Q: What does DFT-r2SCAN give for a Va_Sr[0] center in SrLa2InN [P4/mmm] (supercell size: 30 atoms)?
A: The mean radial displacement of the defect's first coordination shell (positive outward) is 0.089 Å and the largest host-atom relaxation distance is 0.565 Å.

Q: What does DFT-r2SCAN give for a neutral Fe vacancy (next to 3 Fe, 8 Ni and 1 Pd) in Fe4PdNi5 [Pmmm] (40-atom cell, from the pure elements)?
A: The defect formation enthalpy ΔHf is 1.90 eV.